DFT-r2SCAN predicts that tetragonal Y-Zr-Ir compound YZr2Ir3 in P4/mmm has a calculated band gap of 0.00 eV.
DFT-r2SCAN predicts that tetragonal Co1 N2 O1 Sr3 in P4/mmm has an in-plane (ab) electron effective mass of 3.8 m0.
DFT-r2SCAN gives orthorhombic Mg-Rh-Al compound Mg2Rh3Al in Cmmm a volume-normalized absorption cross section of a small nanosphere in water (400–700 nm) of 22 μm²/μm³ and a volume-normalized absorption cross section of a small nanosphere in water (700–1350 nm) of 7.0 μm²/μm³.
DFT-r2SCAN predicts that tetragonal neodymium iron boride (NdFe4B4) in P42/n has a PDOS(EF) of neodymium 5d orbitals per eV per atom of Nd of 0.34, a PDOS(EF) of iron 3d orbitals per eV per atom of Fe of 0.74 and a PDOS(EF) of boron 2p orbitals per eV per atom of B of 0.084.
DFT-r2SCAN predicts that In2Ga8Al in P4/mmm has a reflectivity at 450 nm of 86 %, a reflectivity at 550 nm of 84 %, a reflectivity at 633 nm of 82 % and a reflectivity at 650 nm of 83 %.
DFT-r2SCAN predicts that orthorhombic Sr-Ni compound SrNi in Cmcm has a Vzz at the Sr nucleus of -4.49 ×10²¹ V/m², a (Vxx − Vyy)/Vzz at the Sr site of 0.42, a Sr quadrupolar coupling constant CQ (absolute value) of 33.1 MHz, a highest NQR transition frequency for Sr of 5.44 MHz, a Vzz at the Ni nucleus of 2.82 ×10²¹ V/m² and a (Vxx − Vyy)/Vzz at the Ni site of 0.16.
r2SCAN+U+rVV10 gives monoclinic potassium copper vanadium bromide (KCuVBr5) in C2/c a nearest-neighbour bond length d(Cu–Br) of 2.41 angstrom, a nearest-neighbour bond length d(V–Br) of 2.54 angstrom and a nearest-neighbour bond length d(K–Br) of 3.17 angstrom.
DFT-r2SCAN predicts that Cs2RbK3F6 in C2/m has a nearest-neighbour bond length d(K–F) of 2.66 angstrom, a nearest-neighbour bond length d(Rb–F) of 2.84 angstrom and a nearest-neighbour bond length d(Cs–F) of 2.90 angstrom.
DFT-r2SCAN predicts that tetragonal Ca-Zn compound Ca5Zn in P4/mmm has a volume of 36.6 Å^3/atom.
DFT-r2SCAN gives tetragonal Ta-Ir compound Ta4Ir in I4/m a real part of the dielectric function at 633 nm of -5.1 and an imaginary part of the dielectric constant at a wavelength of 633 nm of 28.
r2SCAN+rVV10 predicts that triclinic Cl1 Cu1 F2 in P-1 has an intralayer hole effective mass of 1.4 m0, an effective hole mass for density of states calculations of 3.7 m0, an effective density of states in the valence band at 300 K of 1.8e+20 per cm³, an energy separation to the next valence band of the same spin of 0.54 eV and a separation of the valence-band edges of the two spin channels of 0.01 eV.
DFT-r2SCAN gives TlPb2SbO6 in C2/c a Sb quadrupolar coupling constant CQ (absolute value) of 79.5 MHz and a highest NQR transition frequency for Sb of 21.7 MHz.
DFT-r2SCAN predicts that tetragonal U-Fe-Ni compound UFe2Ni in P4/mmm has a n(Ni 3d) per atom summed over filled states of 8.7 and a band center ε_3d − EF of occupied Ni states of -2.45 eV.
DFT-r2SCAN gives Zr2V17 in R-3m a ΔHf of 0.11 eV/atom.
DFT-r2SCAN predicts that orthorhombic niobium manganese boride (NbMnB2) in Pnma (remark: metallic, and in good metals electrons carry most of the heat) has a Pugh's ductility index (B/G) of 1.43, a longitudinal acoustic velocity of 8.31 km/s, a transverse sound velocity of 5.00 km/s, an average sound velocity of 5.53 km/s, a Debye temp. of 768 K and a lower limit of lattice thermal conductivity of 2.2 W m-1 K-1.
DFT-r2SCAN predicts that CuGeO3 in P-1 has a conduction-band effective mass at 11° to the b direction of 2.9 m0 and a me* (17° from a*) of 4.2 m0.
DFT-r2SCAN predicts that orthorhombic barium platinum fluoride (Ba2PtF6) in Cmce has an average Bader volume of Ba of 24.3 Å^3, an average Bader volume of Pt of 22.6 Å^3 and an average Bader volume of F of 15.4 Å^3.
DFT-r2SCAN predicts that LaMgAg2Au4 in R-3m has an average Bader volume of La of 21.1 Å^3, an average Bader volume of Mg of 5.8 Å^3, an average Bader volume of Ag of 18.3 Å^3 and an average Bader volume of Au of 24.9 Å^3.
r2SCAN+rVV10 gives orthorhombic KCuCm2Se4 in Cmcm a calculated smallest direct band-gap energy Eg,dir of 1.28 eV.
r2SCAN+rVV10 predicts that rhombohedral lithium strontium lead chloride (Li2SrPbCl6) in R3 has a nearest-neighbour bond length d(Li–Cl) of 2.46 angstrom, a nearest-neighbour bond length d(Sr–Cl) of 2.89 angstrom and a nearest-neighbour bond length d(Pb–Cl) of 2.90 angstrom.
DFT-r2SCAN gives tetragonal La-Ti-Au-Al compound La2TiAu3Al4 in P-4m2 a PDOS(EF) of lanthanum 5d orbitals per eV per atom of La of 0.82, a PDOS(EF) of lanthanum 4f orbitals per eV per atom of La of 0.10, a PDOS(EF) of titanium 3d orbitals per eV per atom of Ti of 1.96, a PDOS(EF) of gold 5d orbitals per eV per atom of Au of 0.12 and a PDOS(EF) of aluminum 3p orbitals per eV per atom of Al of 0.50.
DFT-r2SCAN predicts that rhombohedral nickel copper germanide (Ni3Cu2Ge2) in R-3m has a mean atoms-in-molecules (AIM) charge on Ni of -0.15 e, a mean atoms-in-molecules (AIM) charge on Cu of 0.11 e and a mean atoms-in-molecules (AIM) charge on Ge of 0.12 e.
r2SCAN+rVV10 gives LiAlBr4 in P-42c a volume of 29.8 Å^3/atom.
DFT-r2SCAN predicts that orthorhombic Y-Zn-Ga compound Y6ZnGa2 in Immm has an average Bader volume of Y of 22.8 Å^3, an average Bader volume of Zn of 41.1 Å^3 and an average Bader volume of Ga of 32.3 Å^3.
DFT-r2SCAN gives tetragonal Hf-Pt-Al compound HfPtAl5 in P4/mmm a perceptual lightness L* of 78, a color coordinate a* of 3, a CIELAB b* of 2 and a C* value in CIELAB color space of 4.
DFT-r2SCAN predicts that Sr2Pt3AuZn4 in P-4m2 has a hyperbolic window width of 0.00 eV and an average imaginary part of the interband relative permittivity (800–2500 nm) of 38.
DFT-r2SCAN gives tetragonal lanthanum manganese zinc carbide (La2MnZnC) in P4/mmm a Vzz at the C nucleus of -1.59 ×10²¹ V/m² and a (Vxx − Vyy)/Vzz at the C site of 0.00.
r2SCAN+rVV10 predicts that monoclinic potassium lanthanum actinium sulfide (K3LaAc2S6) in C2/m has a Vzz at the La nucleus of 5.67 ×10²¹ V/m², a (Vxx − Vyy)/Vzz at the La site of 0.16, a La quadrupolar coupling constant CQ (absolute value) of 28.3 MHz, a highest NQR transition frequency for La of 6.04 MHz, a Vzz at the Ac nucleus of 13.8 ×10²¹ V/m² and a (Vxx − Vyy)/Vzz at the Ac site of 0.16.
DFT-r2SCAN predicts that hexagonal Ca-Pd-In compound CaPd6In in P-6m2 (remark: metallic, and in good metals electrons carry most of the heat) has a Pugh's ductility index (B/G) of 4.04, a longitudinal acoustic velocity of 4.19 km/s, a transverse sound velocity of 1.81 km/s, an average sound velocity of 2.04 km/s, a Debye temp. of 238 K and a lower limit of lattice thermal conductivity of 0.67 W m-1 K-1.
r2SCAN with spin–orbit coupling predicts that orthorhombic Ag2 Br1 Cl2 Cu1 in Cmc21 has an energy separation of the spin-split valence bands of 8 meV, a valence-band linear Rashba/Dresselhaus spin-splitting coefficient of 0.17 eV Å, a spin-splitting energy ΔE (CB) of 0.00 meV and a spin-splitting coefficient α for conduction electrons of 0.14 eV Å.
r2SCAN shifted to the HSE06 gap predicts that monoclinic thallium calcium osmium oxide (Tl2CaOsO6) in C2/m has a refractive index at 589 nm for light polarized at 21° to a of 4.64, a nb(589 nm) of 4.68 and a n (λ = 589 nm, E at 15° to c) of 4.77.
DFT-r2SCAN gives La3AgAl3 in C2/m a n(Al 3p) per atom summed over filled states of 2.2 and a band center ε_3p − EF of occupied Al states of -1.82 eV.